compound; symmetry; theory; result
C14H11NO3; No. 4; r2SCAN+rVV10; "elastic constant (C44) 4.2 GPa; elastic constant (C55) 2.9 GPa; elastic constant (C66) 4.2 GPa; elastic constant (C15) -1.1 GPa; elastic constant (C25) -2.4 GPa; elastic constant (C35) 1.3 GPa"
KPdAlF6; No. 149; DFT-r2SCAN; energy of formation -2.88 eV/atom
Cu2MnTe4; No. 74; DFT-r2SCAN; volume 24.7 Å³/atom
Ho5Ge3C; No. 193; DFT-r2SCAN; "unscreened plasma energy of free electrons 1.97 eV; least unscreened plasma energy over polarisations 1.16 eV; lowest plasmon 15.56 eV; sunlight absorbed by an opaque piece 53 %; daylight through a 10 nm film 30 %; width of hyperbolic range 0.00 eV"
Ti6InC; R-3; DFT-r2SCAN; "shear modulus 63.5 GPa; Young's modulus 163 GPa; Poisson ratio 0.28; density 5.26 g/cm³; hydrostatic bulk modulus 125 GPa; universal anisotropy index 0.41"
CrCoIr2; No. 63; DFT-r2SCAN; "electrons per atom (filled shells, Cr 3d) 5.0; band centre from the Fermi level (filled shells, Cr 3d) -2.63 eV; electrons per atom (filled shells, Co 3d) 7.6; band centre from the Fermi level (filled shells, Co 3d) -3.03 eV; electrons per atom (filled shells, Ir 5d) 8.0; band centre from the Fermi level (filled shells, Ir 5d) -3.71 eV"
Nb2InB; No. 166; DFT-r2SCAN; "reflectance (450 nm) 51 %; reflectance (550 nm) 50 %; reflectance (633 nm) 50 %; reflectance (650 nm) 50 %"
C6H15ClN2S; No. 2; r2SCAN+rVV10; "quadrupole coupling size (Cl) 5.09 MHz; highest NQR line (Cl) 2.84 MHz"